Simulation summary

PBEsol on HSE06 geometries run on wurtzite GaN, Ruᵢ, charge +1, spin 1/2, about Cs symmetry (remark: this charge is never the stable one) finished: net unpaired spin on all gallium atoms combined = 0.09 electrons, net unpaired spin on all nitrogen atoms combined = 0.29 electrons, net unpaired spin on all ruthenium atoms combined = 0.62 electrons
PBEsol on HSE06 geometries run on zinc-blende GaP, Sb_{Ga}, charge -1, spin 1/2, about C3v symmetry finished: net unpaired spin on all gallium atoms combined = 0.26 electrons, net unpaired spin on all phosphorus atoms combined = 0.48 electrons, net unpaired spin on all antimony atoms combined = 0.26 electrons
DD-PBE0 on HSE06 geometries run on monoclinic Ga₂O₃, nearest-neighbor Gaᵢ–Mg_{Ga} pair, charge +1, spin 1/2, on the Ga site with 6 O at a mean 2.00 Å, about C1 symmetry (remark: this charge is never the stable one) finished: net unpaired spin on all gallium atoms combined = 0.51 electrons, net unpaired spin on all magnesium atoms combined = 0.00 electrons, net unpaired spin on all oxygen atoms combined = 0.49 electrons